First-principles data

[RPBE-D3//r2SCAN+rVV10] SiH4 adsorbed on GaN(0001), with H on three in four of the top Ga atoms, molecular adsorption, coverage 0.95 nm⁻² (remark: not checked against measurements; the slab has an unscreened polarization field): electronic adsorption energy ΔE_ads, exothermic negative = -0.51 eV
[r2SCAN+rVV10] Al(NMe2)3 adsorbed on fluorinated α-Al2O3(0001), with 15.3 bridging F per nm², molecular adsorption, coverage 0.73 nm⁻² (remark: not checked against measurements; counts from the monomer, though the vapour can be largely dimers): electronic adsorption energy ΔE_ads, exothermic negative = -0.62 eV
[r2SCAN+rVV10] SiF4 adsorbed at the fluorinated (-111) face of monoclinic ZrO2, 18.0 F per square nanometre, molecular adsorption, coverage 0.75 nm⁻² (remark: not checked against measurements; the surface is metastable, as it has a lower form): electronic adsorption energy ΔE_ads, exothermic negative = -0.47 eV
[r2SCAN+rVV10] TiCl4 adsorbed on the Ir(111)(2×2)-O surface with O in fcc hollows at 1/4 ML, molecular adsorption, coverage 0.98 nm⁻² (remark: not checked against measurements): electronic adsorption energy ΔE_ads, exothermic negative = -2.24 eV
[ωB97M-V//r2SCAN+rVV10] iPrOH adsorbed on Si0.5Ge0.5(100)-(2×1), with one H on each dimer atom, molecular adsorption, coverage 0.82 nm⁻² (remark: not checked against measurements; one random arrangement of the alloy): electronic adsorption energy ΔE_ads, exothermic negative = -0.44 eV
[RPBE//rev-vdW-DF2] surface ring cyclo[CH2CH2CH2CH2CH2] on Si-terminated IrSi(011) (in the setting with b < a < c) (remark: the same calculation in rev-vdW-DF2 missed its lab check): adsorbate binding energy (negative = attractive) = 0.29 eV, formation energy (reference species: CH4(g), H2(g)) = 4.39 eV
[rev-vdW-DF2//r2SCAN+rVV10] HCl on hydroxylated β-phase Ga2O3(010), 5.8 terminal and 5.8 bridging OH per nm², molecular adsorption, coverage 0.73 nm⁻² (remark: not checked against measurements; at best metastable, as a reacted form is lower in r2SCAN+rVV10): electronic adsorption energy ΔE_ads, exothermic negative = -0.48 eV
[rev-vdW-DF2//r2SCAN+rVV10] BuSH adsorbed on amorphous SiO2 with 4.1 F per nm², molecular adsorption, coverage 0.69 nm⁻² (remark: not checked against measurements; one small patch, and a learned potential made the glass; the surface is metastable, as it has a lower form): electronic adsorption energy ΔE_ads, exothermic negative = -0.57 eV
[r2SCAN+rVV10] SiCl2 adsorbed on bare Ge(100), with buckled dimers (p(2×2)), coverage 0.78 per nm², intact (remark: this method missed its lab check): electronic adsorption energy ΔE_ads, exothermic negative = -2.26 eV
[rev-vdW-DF2] atomic F adsorbed on Ru(0001) precovered with 13.8 Zn per nm², 1.02 nm² cell (remark: this method missed its lab check on clean surfaces; the surface itself rearranges): adsorbate binding energy (negative = attractive) = -4.73 eV, ΔE_ads relative to the clean surface (positive = weaker adsorption) = -0.45 eV
[RPBE] atomic F adsorbed on bare WC(0001), ending in W, adsorbate loading of 1.14 per nm² (remark: the same calculation in r2SCAN+rVV10 missed its lab check): electronic adsorption energy ΔE_ads, exothermic negative = -4.66 eV, adsorption energy using one-half the total energy of free F2 as the zero = -3.68 eV
[RPBE-D3//r2SCAN+rVV10] SiCl4 adsorbed on aminated monoclinic HfO2(001), with 3.8 bridging NH2 and 3.8 bridging OH per nm², coverage 0.95 per nm², intact (remark: not checked against measurements; the surface is metastable, as it has a lower form): electronic adsorption energy ΔE_ads, exothermic negative = -0.86 eV